Simulation summary

bilayer MnBi2Se4 by r²SCAN+rVV10 → out-of-plane interlayer stiffness 36.6 GPa/nm, tangential stiffness 15.2 GPa/nm, vertical distance between the layers' facing surface atoms 2.89 Å